First-principles data

nitrogen substituting for oxygen in amorphous InGaZnO4 generated with a cooling rate of 3 K/ps, site: O, original bonds: O–In 2.06 Å, O–In 2.09 Å, O–In 2.10 Å by HISS (remark: a learned potential made the glass; not checked against measurements, and a related check on crystals missed; one site in one model) -> ΔE for filling V_O with ½N2 (q = 0 → -1, EF = E_CBM, negative if favorable) 0.32 eV, ΔE for filling V_O with ½N2 (q = +2 → -1, EF = E_CBM, negative if favorable) -1.21 eV